First-principles data

band alignment in G0W0 (on r2SCAN's bands) gives an ordered BiVW0.5Mo0.5O7(001) slab in P-1, #2 an ionisation energy by G0W0 of 10.03 eV and an electron affinity by G0W0 at the most stable face of 6.80 eV.